Within r²SCAN+rVV10, zinc-blende GeSi is found to have a total magnetic moment per atom of 0.0 μB per atom. Within PBEsol, LaSnBi (Cmcm) is found to have a total magnetic moment per atom of 0.0 μB per atom.